First-principles data

compound & space group & system & method & remark & surface energy σ [J/m^2] \\
\hline
AgFeZr$_{4}$ & P4/mcc, #124 & (1 0 1)-oriented surface, 8.4 Å film & HSE06 hybrid DFT & doubtful: it includes the strain energy of another functional's geometry & 1.67 \\
Ni8Te & I4/mmm & (001) surface, 5.4 Å film & r2SCAN meta-GGA & - & 1.82 \\
BaPdAlSi2 & I-4m2 & (100) surface, 8.6 Å film & DFT-LDA & doubtful: it includes the strain energy of another functional's geometry & 1.18 \\
Zn$_{2}$ZrY & P4/mmm, #123 & (1 1 0)-oriented surface, 9.6 Å film & r2SCAN meta-GGA & - & 1.32 \\